A film, in (110) orientation, of Fe2Ge (~11 Å thick, outermost Fe replaced by Co) was studied in BEEF-vdW, where its net magnetization equals 1.28 Bohr magnetons per atom.

RhCo2Ni2Al5 (space group P4/mmm) was studied in OFR2, where its net magnetization equals 0.08 Bohr magnetons per atom.